Calculated properties

Q: What does PET-OMAD-S+D3(BJ) (machine-learned potential) give for GeSiN2O (space group Cm) (-1.5% uniaxial strain along [010])?
A: The atomic volume is 12 Å3/atom.

Task: estimate the PBE result for Ag1 K1 O1 (space group F-43m) (remark: without LO-TO splitting).
Answer: maximum zone-center phonon frequency (no LO-TO splitting) 226 cm^-1

Task: estimate the LDA result for cubic K2TeCl6 (at 4 GPa).
Answer: hole effective mass (harmonic mean over directions) 1.259 m_e

Task: estimate the SevenNet-l3i5 (machine-learned potential) result for As1 P1 Sn1 Zn1 (space group I212121) (uniaxial [001] strain of +1.5%).
Answer: E_strained − E_unstrained 0.866 meV atom⁻¹ and uniaxial stress (tension positive) 0.767 GPa

Task: estimate the MACE-MPA-0 (machine-learned potential) result for La1 O6 Rb1 Ru2 (space group P4/mmm).
Answer: compression modulus 172 GPa

Task: estimate the LDA result for Nb1 O5 W1 (space group I4mm).
Answer: calculated bandgap 0.0 eV

Task: estimate the PBE+D3 result for Ag1 Cu1 Hg1 I4 (space group P222) (remark: doubtful).
Answer: electron effective mass m* 0.30 m_e

Task: estimate the PBEsol result for LiCaGa (space group P-6m2) (-2.4% biaxial strain in the (0001) plane, other dimensions held).
Answer: electronic DOS in a window of about ±0.2 eV centered on the Fermi energy 0.896 states/eV per atom and average in-plane normal stress (+ tensile, − compressive) -2.382 GPa

Q: What does r2SCAN give for Pt3IrSi4 (space group Cm) (-1.5% uniaxial strain along [001])?
A: The lattice parameter along the a axis is 11.06 angstrom, the cell parameter along the b axis is 7.234 angstrom, the c-axis lattice parameter is 5.899 angstrom, the crystal density is 12.52 g cm⁻³, the nearest-neighbor distance averaged over all atoms is 2.405 angstrom and the minimum first-shell coordination distance d_min of Pt is 2.407 angstrom.

Task: estimate the LDA result for Al1 Cu2 Ga1 O4 (space group P-3m1) (+2% biaxial (0001) strain at constant perpendicular cell length).
Answer: electron effective mass m* 0.52 m_e

Task: estimate the revTPSS result for Co1 Fe1 Pt1 (space group I4mm) (in the FeCoNi lattice).
Answer: electronic DOS in a window of about ±0.2 eV centered on the Fermi energy 0.981 states/eV per atom, avg. Fermi velocity v_F 3.419 10⁵ m/s, degree of spin polarisation around E_F -44.27 % and max. atomic spin moment m_s 2.524 μB

Task: estimate the PET-MAD-S 1.6 (machine-learned potential) result for Be1 Mg2 Te6 Zn3 (space group P3m1) (remark: without LO-TO splitting).
Answer: maximum zone-center phonon frequency (no LO-TO splitting) 453 cm^-1

Task: estimate the MEAM (force field) result for Co1 Cu2 (space group I4/mmm) (applied [001]–[100] shear of +3.6%).
Answer: E_strained − E_unstrained 3.755 meV atom⁻¹ and shear stress 2.857 GPa

Q: What does PBEsol give for Ge2 N4 Si1 (space group Pm)?
A: The minimum first-shell coordination distance d_min of N is 1.738 angstrom and the maximum first-shell N–neighbour separation r_max is 1.873 angstrom.

Task: estimate the PBEsol result for Ag3 Cl2 F1 (space group I4/mmm).
Answer: lattice parameter along the a axis 3.789 angstrom, c-axis lattice parameter 15.35 angstrom, crystal density 6.232 g cm⁻³ and nearest-neighbor distance averaged over all atoms 2.425 angstrom

Q: What does PBEsol give for Ba2 O6 Sn1 Zr1 (space group P4/mmm) (uniaxial [110] strain of -1%)?
A: The mean lateral strain ε_lat is 0.234 %.